DFT results

Crystal; Symmetry; Functional; Remark; Enthalpy of mixing ΔH_mix from the R3m end members HgZn4SeTe4 and HgMg4SeTe4 [meV/atom]
HgMg2Zn2SeTe4; Cm; LDA; doubtful: it includes the strain energy of another functional's geometry; 6.324